Compound; Space group; Case; Method; Remark; Result
In₈NP₇; P4̄m2; -; PET-OMat-S (machine-learned potential); without LO-TO splitting; top zone-centre optical mode 424 cm^-1
BaTiPb2O6; P4mm; -; PBEsol0; -; calculated direct gap Eg,dir 3.224 eV
HfMnPdRh; F4̄3m; -; PBEsol; -; "near-Fermi-level density of states (DOS, window half-width ≈ 0.2 eV) 0.788 states/eV per atom; mean Fermi velocity ⟨vF⟩ 3.989 10⁵ m/s; spin polarization near the Fermi level -13.38 %; highest spin moment of any atom 3.840 Bohr magnetons"
VCrB; Ima2; -; WC; doubtful: it includes the strain energy of another functional's geometry; formation energy referenced to the I4/mcm phases of Cr₂B and V₂B -12.89 meV atom⁻¹
AlGa₃AsSb₃; Pmm2; -; PET-OMAD-S (machine-learned potential); -; E_f -0.17 eV atom⁻¹
Fr2AgBiBr3Cl3; Fmm2; -; PBEsol; doubtful: the cell and its end members may not have kept one structure; formation energy referenced to the Fm3̄m phases of Fr₂AgBiCl₆ and Fr₂AgBiBr₆ 4.323 meV atom⁻¹
V₃Re₅; P4/mmm; -; r2SCAN+rVV10+SOC; -; atomic volume 13.9 Å³ per atom
Hf₄TiS₆Se₄; P3m1; +0.5% strain applied along the [11̄00] axis; rVV10; -; atomic volume 23.4 Å³ per atom
HfZr2S4Se2; P-3m1; -; r2SCAN; -; hole eff. mass (directional harmonic avg.) 0.345 m₀
Ir₂RhAl₃; Cmmm; -2% (001) biaxial strain; SCAN+rVV10; -; atomic volume 12.7 Å³ per atom
Cd₇S₄TeSe₂; Cm; -; HSE06; -; E_f -0.74 eV atom⁻¹
Al6PAs4Sb; Pmm2; -; r2SCAN; -; "ρ 3.623 g cm⁻³; mean nearest-neighbor separation 2.464 Å; lattice constant a 4.050 Å; b lattice parameter 4.050 Å; c-axis lattice parameter 17.16 Å; average nearest-neighbor distance at the 4-coordinate Al site 2.481 Å"